DFT results

* diffusion of the O interstitial or interstitialcy along the Σ7 (21-30) twin boundary in WC-type TaN: RPBE (remark: not checked against measurements) segregation energy from the same defect in bulk TaN (negative if bound) -3.63 eV